Calculated properties

Calculations on SrAlSbO<sub>4</sub> [P-1] with PET-MAD, harmonic, on a structure that the potential relaxed and DFT didn't yield a minimum optical mode frequency at Γ from a machine-learning force field (MLFF, imaginary modes negative) of 26 cm-1, an ω<sub>max</sub>(Γ) (MLIP, no LO-TO splitting) of 786 cm-1, a MLIP-predicted frequency of the softest cell-doubling mode (negative for an unstable mode) of 10 cm-1, a largest imaginary phonon frequency from a machine-learning potential (given as negative, 0 if none) of 0 cm-1, a highest phonon frequency from a machine-learned interatomic potential of 786 cm-1 and a ⟨ω<sub>ph</sub>⟩ (ML potential) of 351 cm-1.

With r2SCAN, we obtain for the (103) surface of ThCr2Si2-type SrCo2Si2 [I4/mmm] (no spin) a surface energy of 1.36 J m-2.

With r2SCAN, we obtain for Mn<sub>4</sub>CoGe [P4<sub>2</sub>/mmc] a K<sub>0</sub> of 101 GPa.

With r2SCAN, we obtain for SnGe<sub>3</sub>O<sub>8</sub> [Immm] a calculated bandgap energy of 2.10 eV.

Calculations on Mg<sub>4</sub>(BH<sub>4</sub>)(BO<sub>3</sub>)<sub>2</sub>F [P2<sub>1</sub>/c] with r²SCAN+rVV10 yield a K<sub>0</sub> of 84 GPa.

Calculations on Y<sub>11</sub>Sb<sub>5</sub>O<sub>28</sub> [Pm] with r2SCAN yield a heat of formation of -3.09 eV atom⁻¹.

Calculations on Cs4SiBr3 [P-42m] with diffusion Monte Carlo on cohesion (with LDA's fixed nodes, against r²SCAN) yield a cohesive energy correction ΔE<sub>coh</sub> from diffusion quantum Monte Carlo of 0.11 eV atom⁻¹.

Calculations on Bi<sub>2</sub>Pd<sub>4</sub>Se<sub>7</sub> [C2/m] (spin polarization neglected) with r²SCAN+rVV10 yield a volume per atom of 26.0 Å³/atom.

Calculations on Y<sub>2</sub>ZrNi<sub>3</sub>Si<sub>3</sub> [P-6m2] with r2SCAN yield a net magnetic moment μ of 0.00 μB per atom.

With r²SCAN+rVV10, we obtain for NbCo<sub>2</sub>CdP<sub>3</sub> [P3m1] a net magnetic moment μ of 0.00 μB per atom.

With r²SCAN+rVV10, we obtain for BiIrO<sub>3</sub> [P6<sub>3</sub>22] a volume per atom of 13.9 Å³/atom.

Calculations on Cs2NiFeO4 [R-3] with r²SCAN+U yield a net magnetic moment μ of 0.00 μB per atom.